Calculated properties

We ran r²SCAN+rVV10 on a short-circuited LaNiO3/KNbO3/LaNiO3 (001) capacitor with a tetragonal P4mm film and LaO-terminated electrodes (17 cation planes thick, ending in NbO2, cubic perovskite LaNiO3 strained to fit the film, abrupt single-domain model, at the interface that the polarization points toward) (remark: not checked against measurements) and found that its areal number density of film Nb to electrode La contacts is 25.4 per nm², its shortest contact distance between film Nb and electrode La atoms is 3.60 Å, its avg. contact length, film Nb to electrode La is 3.60 Å, its areal number density of film K to electrode La contacts is 6.3 per nm², its shortest contact distance between film K and electrode La atoms is 4.25 Å and its avg. contact length, film K to electrode La is 4.25 Å.